## monoclinic HfO2 (P21/c, #14), interstitial iridium, net spin 1 μB at charge 0 and 0 μB at charge -1, in a metastable form at charge 0
DD-r2SCAN results
remark: one charge is never the lowest (negative U); the host also self-traps holes; from an extrapolated curve; such barriers missed their lab check, and real ones can be far lower
classical capture barrier from the configuration-coordinate curves (hole capture at charge -1): 2.09 eV